First-principles data

When Ta dissolved in Ni$_{2}$Al$_{3}$ [P$\bar{3}$m1] (rich limits set by the pure elements or spontaneous vacancies, ignoring other compounds) is calculated with DFT (r2SCAN) (remark: this method missed its lab check; may not be converged with the cell's size; this route is in doubt), the activation energy for Ni-vacancy-mediated diffusion at equilibrium under Ni-rich conditions, referenced to the most stable site is 6.64 eV and the Al-rich equilibrium activation enthalpy of diffusion via V_Ni, with its most stable site as the zero of energy is 2.38 eV.